formula, symmetry, functional, result
trigonal MgZn2O3, "P3m1, trigonal", LDA, formation energy from the elements -2.09 eV per atom
hexagonal Y2S, "P63mc, hexagonal", PBEsol, "N(E) within ~0.2 eV of EF 0.796 states/eV per atom; isotropically averaged Drude plasma energy 2.112 eV; basal-plane Drude plasma energy ħω_p 2.060 eV; bare c-axis plasma frequency ωp,c 2.211 eV; product of resistivity and electron mean free path, averaged over directions 29.45 10⁻¹⁶ Ω m²; in-plane ρλ product 31.77 10⁻¹⁶ Ω m²"